| compound | space group | method | remark | total magnetic moment per atom [μB per atom] |
|---|---|---|---|---|
| OsTi6Sb | Pm-3 | r²SCAN | the magnetic order is undecided | 0.1 |
| TaO3CN | P2_1 | rev-vdW-DF2 | - | 0.0 |
| Ba2OIF | Cmme | r²SCAN+rVV10 | - | 0.0 |
| CsIr2As2 | I4/mmm | r²SCAN | - | 0.0 |
| CsClF2 | P6_3/mmc | HSE06 | - | 0.0 |
| BiAg3I6 | P312 | HSE06 | - | 0.0 |
| Sc2Cr3O12 (scandium chromate) | R-3 | r²SCAN | - | 0.0 |
| NbNCl2 | Imm2 | r²SCAN+rVV10 | - | 0.0 |
| Au2Bi | Fd-3m | r²SCAN | - | 0.0 |
| SrHI (strontium hydride iodide) | Pnma | r²SCAN+rVV10 | - | 0.0 |
| NbGaTe | P4/nmm | r²SCAN | - | 0.0 |
| ullmannite-type NiSbSe | - | r²SCAN | - | 0.0 |